Calculated properties

compound; symmetry; case; functional; result; observed
RuCu; P-6m2; -; PET-OMAD-S (machine-learned potential); "polycrystalline shear modulus in the Voigt-Reuss-Hill approximation 72.18 GPa; Young's modulus E in the Hill approximation 195.7 GPa; elastic stiffness constant C11 342.2 GPa; elastic stiffness constant C12 235.5 GPa; elastic stiffness constant C13 134.0 GPa; elastic stiffness constant C33 355.9 GPa"; -
VWN2; P-6m2; -; MACE-MPA-0 (machine-learned potential); "polycrystalline shear modulus in the Voigt-Reuss-Hill approximation 154.3 GPa; Young's modulus E in the Hill approximation 401.5 GPa; elastic stiffness constant C11 578.3 GPa; elastic stiffness constant C12 274.6 GPa; elastic stiffness constant C13 184.8 GPa; elastic stiffness constant C33 586.6 GPa"; -
CuIr3; P-6m2; -; PET-OMAD-S (machine-learned potential); "polycrystalline shear modulus in the Voigt-Reuss-Hill approximation 151.1 GPa; Young's modulus E in the Hill approximation 389.1 GPa; elastic stiffness constant C11 584.2 GPa; elastic stiffness constant C12 185.2 GPa; elastic stiffness constant C13 184.8 GPa; elastic stiffness constant C33 479.7 GPa"; -
rhombohedral Sb; R-3m; -; PET-OMAD-S (machine-learned potential); "polycrystalline shear modulus in the Voigt-Reuss-Hill approximation 25.07 GPa; Young's modulus E in the Hill approximation 61.80 GPa; elastic stiffness constant C11 82.65 GPa; elastic stiffness constant C12 25.00 GPa; elastic stiffness constant C13 23.50 GPa; elastic stiffness constant C33 48.48 GPa"; shear modulus = 19.8 GPa, Young's modulus = 77.9 GPa (as-cast), C11 = 101 GPa (α-As type), C12 = 34.5 GPa (single crystal, 295 K), C13 = 29.2 GPa (single crystal, 295 K), C33 = 44.5 GPa (single crystal, 298 K)
VTa2N3; P-6m2; -; PET-OMat-S (machine-learned potential); "polycrystalline shear modulus in the Voigt-Reuss-Hill approximation 215.1 GPa; Young's modulus E in the Hill approximation 528.6 GPa; elastic stiffness constant C11 618.0 GPa; elastic stiffness constant C12 170.2 GPa; elastic stiffness constant C13 147.4 GPa; elastic stiffness constant C33 767.6 GPa"; -
Al2AsP; P3m1; -; PET-OMAD-S (machine-learned potential); "polycrystalline shear modulus in the Voigt-Reuss-Hill approximation 38.03 GPa; Young's modulus E in the Hill approximation 97.43 GPa; elastic stiffness constant C11 130.0 GPa; elastic stiffness constant C12 54.71 GPa; elastic stiffness constant C13 37.30 GPa; elastic stiffness constant C33 148.6 GPa"; -
antifluorite Na2S; Fm-3m; under biaxial strain of +3% in the (110) plane; DFT-PBEsol; "polycrystalline shear modulus in the Voigt-Reuss-Hill approximation 17.26 GPa; Young's modulus E in the Hill approximation 42.00 GPa; E(ε) − E(0) 6.674 meV atom⁻¹; average in-plane stress (tensile positive) 1.616 GPa; Poisson's ratio from the Hill-averaged bulk and shear moduli 0.217"; -
In3GaSb4; P-43m; -; DFT-PBEsol; "polycrystalline shear modulus in the Voigt-Reuss-Hill approximation 22.32 GPa; Young's modulus E in the Hill approximation 57.43 GPa; elastic stiffness constant C11 65.20 GPa; elastic stiffness constant C12 34.70 GPa; elastic stiffness constant C44 28.81 GPa; Poisson's ratio from the Hill-averaged bulk and shear moduli 0.287"; -